DFT results

Crystal	Space group	experiment	Functional	Remark	Formation energy [eV per atom]
Au2HgSnSeTe3	Cm	-	vdW-DF3-opt2	-	-0.03
Mg2TiTaN4	P2/m	-	MS-PBEl	doubtful: it includes the strain energy of another functional's geometry	-1.17
Ge2 Pb4 Se1 Te5	P3m1	-	r2SCAN meta-GGA	-	-0.34
Cu2 Hg1 Se3 Sn1 Te1	Cm	-	r2SCAN meta-GGA	-	-0.29
Ag4 Sc1 Y1	C2/m	-	OFR2	-	-0.31
Ge2 O6 Sn1	Ima2	-	MS0	doubtful: it includes the strain energy of another functional's geometry	-1.65
Mg1 Se2 Sn2 Te1	P3m1	-	r2SCAN meta-GGA	-	-0.62
Ag1 Al1 Cu2 S4	I-42m	-	r2SCAN+D3(BJ)	doubtful: it includes the strain energy of another functional's geometry	-0.58
Al1 As1 Ba2 O6	Fm-3m	-	MACE-MPA-0 (machine-learned potential)	-	-2.42
Cs2 O5 S2	P1	Cs2 O5 S2 (phase not stated): formation enthalpy = -1521 kJ/mol, or -1.752 eV/atom (298 K)	DFT-LDA	-	-1.86
YInBr6	C2	-	MACE-MPA-0+D3(BJ) (machine-learned potential)	-	-1.68
Cr2 Ni1	Fd-3m	-	r2SCAN meta-GGA	-	0.48